With DFT-r2SCAN, we obtain for IrPtW (Pnma) a calculated band gap of 0.0 eV. Calculations on GaKSi (P63/mmc) with DFT-r2SCAN yield a net moment of 0.0 μB per atom.